First-principles data

## Al12 Mo1 (Im$\bar{3}$, No. 204)
r2SCAN results
net magnetic moment: 0.00 μB per atom